Computed values

The recoil ejection of Cu from the surface of (111)-oriented copper with 13.7 × 10¹⁴ chlorine atoms/cm² added to its bare surface (kick along the outward normal to the Cu atom, which has 4 Cu-Cl bonds to the surface and lies 1.10 Å below the highest atom, 0.66 nm² cell at 0 K) was studied in DFT (r2SCAN), where its average Cu-Cl bond length to the surface before the kick equals 2.31 angstrom, its pre-kick Bader charge of the kicked Cu equals 0.75 e and its avg. Bader charge (bonded Cl neighbors, pre-kick) equals -0.54 e.